First-principles data

At the DFT-LDA level, KInO₂ (P3̄m1, no. 164) shows a CBM effective mass of 0.30 m₀.

At the HSE06 hybrid DFT level, Cu₂ZnGeSe₄ (I4̄, no. 82) shows a directional harmonic mean hole mass ⟨1/m_h*⟩⁻¹ of 0.276 m₀.

At the rVV10 level, IrAl3 (Pm-3n) shows a ΔE_f of -0.60 eV atom⁻¹.

At the HSE06 hybrid DFT level, TaTiN₂ (Cmc2₁, no. 36) shows an electronic DOS in a window of about ±0.2 eV centered on the Fermi energy of 0.465 states/eV per atom.

At the mBEEF level, Ti2CSi (P63/mmc) (+1.5% biaxial strain in the (0001) plane) shows an E(ε) − E(0) of 4.823 meV atom⁻¹ and a mean biaxial stress (tension positive) of 5.000 GPa.

According to DFT (PBEsol), BaYZn2Ge2 (P-3m1) has an electronic DOS in a window of about ±0.2 eV centered on the Fermi energy of 0.613 states/eV per atom, a VRH shear modulus G of 41.91 GPa, an E_VRH of 102.8 GPa, an elastic stiffness coefficient c11 of 138.9 GPa, an elastic stiffness coefficient c12 of 36.30 GPa and an elastic stiffness coefficient c13 of 36.45 GPa.

At the HISS level, Y₂AgAuTe (P6̄m2, no. 187) (1.5 GPa) shows an electronic DOS in a window of about ±0.2 eV centered on the Fermi energy of 0.740 states/eV per atom.

At the r2SCAN meta-GGA level, AgZn2AlO4 (I-42m) shows a volume per atom of 12.2 Å3/atom.

At the SOGGA11 level, ordered Al₀.₅In₀.₅N (P4̄m2, no. 115) (under uniaxial strain of +3% in the [100] direction) shows a lowest Γ-point phonon frequency excluding acoustic modes (imaginary reported as negative) of 202.4 cm⁻¹.

At the DFT (PBEsol) level, WIr₃ (Pm3̄m, no. 221) (remark: without LO-TO splitting) shows a top zone-centre optical mode of 168 cm⁻¹.

At the PET-OMat-S (machine-learned potential) level, MgNbNi₂ (P4/mmm, no. 123) shows an elastic stiffness coefficient c44 of 84.48 GPa, a ν_VRH of 0.319, a longitudinal sound velocity v_l (polycrystalline) of 5.120 km/s, a S-wave velocity of the polycrystalline material of 2.642 km/s and a θ_D from the mean sound velocity of 364.0 K.

According to r2SCAN meta-GGA, ZrTi₂NbN₄ (R3m, no. 160) (keeping the ZrTi₂VN₄ lattice) has an average distance from each atom to its closest neighbor of 2.129 angstrom and a mean Nb-site bond distance (CN = 6) of 2.175 angstrom.

At the r2SCAN meta-GGA level, chalcopyrite ZnSiN₂ (ε_biax = +2.4% in the (001) plane, all other strains zero) shows an E(ε) − E(0) of 16.41 meV atom⁻¹ and a mean biaxial stress (tension positive) of 10.34 GPa.

According to r2SCAN meta-GGA, Ba₂Ca₂GaSn (P1̄, no. 2) has a volume per atom of 37.9 Å3/atom.

At the HSE06 hybrid DFT level, La₆InAgZn₄ (I4/mmm, no. 139) shows a volume per atom of 27.9 Å3/atom.

According to HSE06 hybrid DFT, Cu4As (I4/m) (-1.2% uniaxial strain along [110]) has an electronic DOS in a window of about ±0.2 eV centered on the Fermi energy of 0.242 states/eV per atom, an E(ε) − E(0) of 0.427 meV atom⁻¹ and a tension-positive uniaxial stress of -0.666 GPa.

According to optB88-vdW, NbZn₂Mg (P4/mmm, no. 123) (keeping the NbZn₂Al lattice) has an electronic DOS in a window of about ±0.2 eV centered on the Fermi energy of 0.434 states/eV per atom and an average Fermi velocity of 4.393 10⁵ m/s.

According to r2SCAN meta-GGA, SrMg₂InSn (Fmm2, no. 42) has a volume per atom of 27.9 Å3/atom.

According to HSE06 hybrid DFT, Sr₂Y (R3̄m, no. 166) (keeping the Sr₂Ca lattice) has a theoretical band gap E_g of 0.00 eV.

At the DFT (PBEsol) level, LiMgTlF₄ (I4mm, no. 107) shows a volume per atom of 15.3 Å3/atom.

At the r2SCAN meta-GGA level, Mg₂BN₂I (C2/c, no. 15) shows a lowest Γ-point phonon frequency excluding acoustic modes (imaginary reported as negative) of 61.64 cm⁻¹, an average high-frequency dielectric constant of 4.019 and a long-wavelength index of refraction (isotropic average) of 2.005.

At the r2SCAN meta-GGA level, FrLuS₂ (P6₃/mmc, no. 194) (keeping the FrLuSe₂ lattice) shows a static dielectric constant κ of 16.1.

At the PET-OMat-S (machine-learned potential) level, MgIrZn2 (I-4m2) shows a volume per atom of 14.9 Å3/atom.

According to PET-OMat-S (machine-learned potential), YCoSi (P4/nmm, no. 129) has an elastic stiffness coefficient c44 of 58.24 GPa, a ν_VRH of 0.242, a longitudinal sound velocity v_l (polycrystalline) of 5.416 km/s, a S-wave velocity of the polycrystalline material of 3.159 km/s and a θ_D from the mean sound velocity of 402.6 K.

According to rVV10, ordered Zr₀.₅Ti₀.₅Te₂ (P2/m, no. 10) ([010], [100] shear strain component = +3.6%) (remark: without LO-TO splitting) has a top zone-centre optical mode of 230 cm⁻¹.

At the vdW-DF2 level, TiTaWMo (Pmmm, no. 47) shows a volume per atom of 17.5 Å3/atom.

According to OFR2, Hf₄AsGaN₂ (P6̄m2, no. 187) (keeping the Hf₄AuGaN₂ lattice) has an electronic DOS in a window of about ±0.2 eV centered on the Fermi energy of 0.364 states/eV per atom.

According to DFT (PBEsol), ZrNb₂W₃ (P4/mmm, no. 123) has a compression modulus of 215 GPa.

At the r2SCAN meta-GGA level, LiAl2S3I (Cm) shows a CBM effective mass of 0.51 m₀.

According to r2SCAN meta-GGA, PtAu₃ (C2/m, no. 12) has an electronic DOS in a window of about ±0.2 eV centered on the Fermi energy of 0.362 states/eV per atom and an average Fermi velocity of 8.339 10⁵ m/s.

At the PBE0 level, Sn₂PbSiO₈ (Imm2, no. 44) shows a theoretical smallest valence-to-conduction band gap at the same k-point of 2.912 eV.

According to DFT (PBEsol), CsRbTe (P4/nmm) (remark: without LO-TO splitting) has a top zone-centre optical mode of 82 cm⁻¹.